First-principles data

[RPBE//r²SCAN+rVV10] GaF3(01-12) at its fivefold site, reaction Ga* + 3 F* + SiI4(g) → Ga vacancy + GaF2I(g) + SiFI3(g) at a top Ga atom (originally bonded to 5 F), 2.01 nm² cell (remark: r2SCAN+rVV10 missed its lab check on which materials etch): overall reaction energy per atom removed = 1.16 eV